[r²SCAN] FeRe2B in P63/mmc, (10-12) face: surface energy = 3.11 J/m2